Crystal; Method; Remark; Migration barrier of the Al vacancy (along [310]) [eV]; Migration barrier of the Al vacancy (along [-130]) [eV]; Migration barrier of the Al self-interstitial (along [310]) [eV]; Migration barrier of the Al self-interstitial (along [-130]) [eV]
Al self-diffusion along the Σ5 (001) twist grain boundary in fcc Al; RPBE; the same calculation in r2SCAN missed its lab check; 0.09; 0.12; 0.20; 0.20